First-principles data

HSE12s gives Sc₅Ga₂Sn [Fmmm, no. 69] a density of states within about 0.4 eV of the Fermi energy of 0.661 states/eV per atom. r2SCAN-L predicts that ZrFe₂Zn₂₀ [Fd-3m, no. 227] has a density of states within about 0.4 eV of the Fermi energy of 0.321 states/eV per atom. r2SCAN+SOC predicts that W₃MoRu₁₂ [Pmm2, no. 25] has a density of states within about 0.4 eV of the Fermi energy of 0.974 states/eV per atom. PBEsol gives GeTaO₃ [C2, no. 5] a highest phonon frequency at q = 0 for the cell used in the calculation of 783.9 cm⁻¹. r2SCAN+D3(BJ) gives Zr₄CO [Pnc2, no. 30] a density of states within about 0.4 eV of the Fermi energy of 0.680 states/eV per atom. RS-DDH predicts that Al₇P₄Sb₃ [R3, no. 146] has a calculated energy gap of 1.80 eV. r2SCAN gives an In_Ir center in TaIrCo₆ [P4/mmm, no. 123] (1 in 4) an a of 3.619 Å, a unit-cell parameter c of 7.363 Å, an avg. dopant–NN distance (12 neighbors) of 2.618 Å and a change in cell volume per atom of 0.766 %. WC gives a (110) slab of Rb₂Ni₃S₄ [Fmmm, no. 69] (10.0 Å film) a calculated energy gap of 0.00 eV.